r²SCAN+rVV10 predicts that monoclinic BiSe₂ (bismuth diselenide) (space group C2/m, #12) has a bulk modulus B of 32 GPa. r²SCAN+U gives CdMn2UO6 (space group P-1) a crystal density of 6.74 g/cm^3 and an energy above the convex hull of competing phases of 37 meV per atom. PBEsol with the coupling to phonons predicts that La2Fe3CoGe4 (space group C222) has a linear specific heat coefficient of 14.83 mJ/(mol K²). r²SCAN+rVV10 gives monoclinic LaInSe₃ (space group C2/m, #12) a magnetization M of 0.00 μB per atom. r2SCAN gives RbInGeCl6 (space group F-43m) a magnetization M of 0.00 μB per atom. r²SCAN+U+rVV10 gives orthorhombic FeOBr (iron oxybromide) (space group Pca2₁, #29) a formation energy of -1.15 eV/atom. r²SCAN+rVV10 gives triclinic RuWO₄N (space group P1̄, #2) a magnetization M of 0.00 μB per atom. r2SCAN gives cubic FeRu (space group Pm3̄m, #221) a formation energy of 0.06 eV/atom.